First-principles data

Task: estimate the DFT-HSE06 result for substitutional Si on an Zn site with added H near the amorphous Al2O3/amorphous InGaZn4O7 interface (2.6 Å into the a-InGaZn4O7 from interface 1) (remark: one site in one model; includes a wider rearrangement of the stack; not checked against measurements).
Answer: binding energy (positive if bound) relative to interstitial H 6.9 Å into the amorphous InGaZn4O7 (Fermi level at the VBM of amorphous InGaZn4O7) -0.71 eV and binding energy (positive if bound) relative to interstitial H 6.9 Å into the amorphous InGaZn4O7 (Fermi level at mid-gap of amorphous InGaZn4O7) -0.71 eV